Computed values

compound; space group; system; functional; remark; result
CoAuSi2; Pmn2_1; -1.2% uniaxial strain along [100]; PBE; -; "N(E) within ~0.2 eV of EF 0.358 states/eV per atom; ΔE vs. the undeformed cell 0.624 meV/atom; tension-positive uniaxial stress -1.221 GPa"
ordered In0.5Ga2.5P2; R3m; -; PBE; -; N(E) within ~0.2 eV of EF 0.064 states/eV per atom
LuNi5; P6/mmm; +2% uniaxial strain along [1-100], other dimensions held; PBE; -; "N(E) within ~0.2 eV of EF 1.041 states/eV per atom; spin polarisation in the vicinity of the Fermi level -35.28 %; largest atomic spin magnetic moment 0.381 μ_B; ΔE vs. the undeformed cell 3.939 meV/atom; tension-positive uniaxial stress 4.599 GPa"
Mo6O; P-31m; on the lattice of Ti6O; WC; -; N(E) within ~0.2 eV of EF 0.930 states/eV per atom
α-NiS; -; -2.4% biaxial strain in the (0001) plane; PBE; -; "N(E) within ~0.2 eV of EF 0.639 states/eV per atom; Fermi-surface average of vF 3.399 10⁵ m/s; ΔE vs. the undeformed cell 10.61 meV/atom; ⟨σ∥⟩ (tension positive) -5.062 GPa"
cubic perovskite CaMoO3; Pm-3m; on the lattice of SrMoO3; PBE; -; N(E) within ~0.2 eV of EF 0.366 states/eV per atom
LiLaSb2; P4/nmm; -0.75% biaxial strain in the (001) plane; PBE; doubtful; N(E) within ~0.2 eV of EF 0.196 states/eV per atom
TiMoN2; P6_3/mmc; on the lattice of WMoN2; PBEsol; -; N(E) within ~0.2 eV of EF 0.363 states/eV per atom
ordered Si0.5Ge0.3Sn0.2; R3m; at 1 GPa; r2SCAN; -; N(E) within ~0.2 eV of EF 0.180 states/eV per atom
ZrMoP2; Imm2; +1.5% uniaxial strain along [001], other dimensions held; PBE; -; N(E) within ~0.2 eV of EF 0.295 states/eV per atom
PbSi4C3Ge2; R3m; at 8 GPa; LAK; -; N(E) within ~0.2 eV of EF 0.090 states/eV per atom
HfNb2CN2; P3m1; +3% biaxial strain in the (0001) plane, other dimensions held; r2SCAN; -; N(E) within ~0.2 eV of EF 0.402 states/eV per atom
CuGe2SnO5; P3m1; -; LDA; -; N(E) within ~0.2 eV of EF 0.282 states/eV per atom
LaRh3B; Pm-3m; -; WC; -; N(E) within ~0.2 eV of EF 0.737 states/eV per atom
SbTe; P6_3/mmc; -; PBE+D2; doubtful; N(E) within ~0.2 eV of EF 0.727 states/eV per atom
In2AlAsSb2; P3m1; on the lattice of Ga2AlAsSb2; PBE+D3(BJ); -; N(E) within ~0.2 eV of EF 0.042 states/eV per atom
HfWTi2Si4; Pm; +2% biaxial strain in the (010) plane; r2SCAN; -; "N(E) within ~0.2 eV of EF 0.475 states/eV per atom; ΔE vs. the undeformed cell 9.589 meV/atom; ⟨σ∥⟩ (tension positive) 5.086 GPa"
Ta3WN4; Imm2; +2% biaxial strain in the (010) plane; LDA; -; N(E) within ~0.2 eV of EF 0.289 states/eV per atom
Cu2CdSnO4; P-3m1; +0.75% biaxial strain in the (0001) plane; PW91; -; "N(E) within ~0.2 eV of EF 0.576 states/eV per atom; largest atomic spin magnetic moment 0.000 μ_B"
MnCo2; P-3m1; +1% uniaxial strain along [1-100]; r2SCAN; -; "N(E) within ~0.2 eV of EF 1.507 states/eV per atom; Fermi-surface average of vF 2.915 10⁵ m/s"
CrW3CN3; P3m1; -; r2SCAN; -; N(E) within ~0.2 eV of EF 0.465 states/eV per atom
NbTa2MoC4; Cmm2; -; PBEsol; -; N(E) within ~0.2 eV of EF 0.684 states/eV per atom
LaRu2Ge2; I4/mmm; +2% biaxial strain in the (110) plane, other dimensions held; SCAN; -; N(E) within ~0.2 eV of EF 0.434 states/eV per atom
YTaP2Cl2; P-6m2; on the lattice of ScTaP2Cl2; SCAN; -; N(E) within ~0.2 eV of EF 0.616 states/eV per atom
Ni3Cu3Sn2; Amm2; +3.6% biaxial strain in the (001) plane; PBE; -; N(E) within ~0.2 eV of EF 0.539 states/eV per atom
SnTaGe2; P3m1; -; PBE+SOC; -; "N(E) within ~0.2 eV of EF 0.637 states/eV per atom; Fermi-surface average of vF 3.063 10⁵ m/s"
Sc2TlP3; P-6m2; -; optB88-vdW; -; N(E) within ~0.2 eV of EF 0.425 states/eV per atom
Hg2TeS; R-3m; -; PBE; -; "N(E) within ~0.2 eV of EF 0.525 states/eV per atom; Fermi-surface average of vF 5.624 10⁵ m/s"
Rh2Ni; P-3m1; -; PBEsol; -; "N(E) within ~0.2 eV of EF 1.626 states/eV per atom; Fermi-surface average of vF 3.414 10⁵ m/s; spin polarisation in the vicinity of the Fermi level -12.15 %; G_VRH 141.1 GPa; Young's modulus (Voigt–Reuss–Hill average) 360.0 GPa; C11 489.1 GPa"
Ge8SiC; Imm2; +2.25% shear strain between [100] and [010]; r2SCAN+rVV10; -; "N(E) within ~0.2 eV of EF 0.053 states/eV per atom; ΔE vs. the undeformed cell 1.455 meV/atom; shear stress σs 1.033 GPa"
LaPdRuSn2; I-4m2; -0.8% uniaxial strain along [001]; PBE; -; "N(E) within ~0.2 eV of EF 0.775 states/eV per atom; ΔE vs. the undeformed cell 0.399 meV/atom; tension-positive uniaxial stress -0.414 GPa"
CrB-type CaSi; Cmcm; -; PBE+D3(BJ); -; N(E) within ~0.2 eV of EF 0.427 states/eV per atom